Simulation summary

MgMn₂Mo₃O₁₂ (space group P2/c), elements: Mg and Mo by r2SCAN+U => lowest E_f(Mg_Mo + Mo_Mg) 3.96 eV